Simulation summary

AtBr2Cl (Cmc2_1, No. 36) | r2SCAN+D4 | theoretical direct gap E_g,dir: 1.417 eV
Cs2CuBrCl6 (I4/mmm, No. 139), applied [001]–[100] shear of +4.5% | SCAN | theoretical direct gap E_g,dir: 0.906 eV
BiNbSe4 (Pnna) | HSE06 | theoretical direct gap E_g,dir: 0.221 eV
LaLuO3 (P3m1) | PBEsol | theoretical direct gap E_g,dir: 4.333 eV; vs measured: LaLuO3 (perovskite, Pnma): optical gap = 5.6 eV
HfZr2SiC4 (P3m1) | MN12-SX | theoretical direct gap E_g,dir: 2.147 eV
Fr4NaAg3S4 (C2/m), at 4 GPa | HSEsol | theoretical direct gap E_g,dir: 2.970 eV
MgB2Se4 (I4/m, No. 87) | HSE06 | theoretical direct gap E_g,dir: 2.469 eV | orientationally averaged effective hole mass (harmonic average): 0.526 m₀
CS2 (P42/mnm), at 2 GPa | HISS | theoretical direct gap E_g,dir: 3.692 eV
PtHgF6 (R-3, No. 148), uniaxial [0001] strain of +0.8% | DD-RSH-CAM | theoretical direct gap E_g,dir: 6.106 eV
4H-silicon carbide, applied [1-100]–[11-20] shear of +1.5% | HSE06 | theoretical direct gap E_g,dir: 4.351 eV | orientationally averaged effective hole mass (harmonic average): 0.684 m₀ | energy relative to the unstrained structure: 1.500 meV atom⁻¹ | shear component of the stress tensor: 3.120 GPa; vs measured: unstrained SiC (3C, F-43m): smallest direct gap = 6.0 eV (298 K); unstrained SiC (4H, P63mc): hole mass = 1 m_e (density-of-states)
SbNO (I2_12_12_1, No. 24) | HSE06 | theoretical direct gap E_g,dir: 2.957 eV | orientationally averaged effective hole mass (harmonic average): 3.642 m₀
PbHg4S2Se3 (Imm2, No. 44) | HSE06 | theoretical direct gap E_g,dir: 0.660 eV
C5H14ClN3 (P21/c) | rVV10 | theoretical direct gap E_g,dir: 4.321 eV
C14H16N2O6 (P-1) | HSE06+D3(BJ) | theoretical direct gap E_g,dir: 2.691 eV
wurtzite cadmium selenide (P6_3mc, No. 186), applied [11-20]–[0001] shear of +6.75% | LDA | theoretical direct gap E_g,dir: 0.375 eV; vs measured: unstrained CdSe (wurtzite, P63mc): band gap = 1.73 eV (at Γ)
InAl5As3P3 (P3m1), -2.25% uniaxial strain along [11-20], other dimensions held | PBEsol | theoretical direct gap E_g,dir: 1.116 eV
C7H8N4S (P2_1, No. 4), at p = 1 GPa | GW (G0W0 from r2SCAN) | theoretical direct gap E_g,dir: 4.986 eV
barium orthosilicate (P2_1/m, No. 11), -3.6% isotropic strain within the (100) plane | LAK | theoretical direct gap E_g,dir: 5.076 eV
C10H6Ga2F4N4 (C2/m, No. 12) | PBEsol+D3(BJ) | theoretical direct gap E_g,dir: 3.828 eV
MgY2HfO6 (R-3, No. 148) | vdW-DF3-opt2 | theoretical direct gap E_g,dir: 4.447 eV
Ag6AsPSe8 (Pm, No. 6) | evGW@r2SCAN (remark: doubtful: the cells may differ in a second way, such as a distortion that only some of them made, so their differences needn't come from the stated change) | theoretical direct gap E_g,dir: 1.302 eV
layered perovskite calcium pyroniobate (P2_1, No. 4) | HLE17 | theoretical direct gap E_g,dir: 3.265 eV
Mg3Hg2SeTe4 (R3m) | r2SCAN | theoretical direct gap E_g,dir: 0.773 eV
PbZrSi2O7 (C2, No. 5) | HSE06 | theoretical direct gap E_g,dir: 4.966 eV
BaSrZr2As4O16 (C2/m, No. 12), applied [010]–[001] shear of +1.2% | revPBE0 | theoretical direct gap E_g,dir: 6.320 eV
In5Ga3Te4Se4 (P3m1, No. 156), -0.5% isotropic strain within the (0001) plane | r2SCAN+D3(BJ) | theoretical direct gap E_g,dir: 0.415 eV
Ga7AlTe3Se5 (P3m1, No. 156), at p = 8 GPa | B1WC | theoretical direct gap E_g,dir: 1.552 eV
LiYO2 (P4/nmm, No. 129) | HSE06 | theoretical direct gap E_g,dir: 2.967 eV
CaCuAs (P6_3/mmc, No. 194) | HSE06 (remark: doubtful) | theoretical direct gap E_g,dir: 1.345 eV
Cd2HgZnSe4 (Pm, No. 6) | HSE06@PBE | theoretical direct gap E_g,dir: 1.040 eV
Ca6W2N6O (R-3, No. 148), at p = 9 GPa | DD-r2SCANH | theoretical direct gap E_g,dir: 2.675 eV | optical transition energy (median): 6.729 eV
ScBN2 (P3m1, No. 156) | LDA (remark: doubtful: the gap is so narrow that the bands may be crossed or inverted) | theoretical direct gap E_g,dir: 0.171 eV